Computed values

## Zr2PtSe2S4, sheet
MS2 results
remark: doubtful: it includes the strain energy of another functional's geometry
mixing enthalpy ΔH_mix with respect to Zr₃Se₂S₄ and Pt₃Se₂S₄ in the same 2D structure: 67.11 meV per atom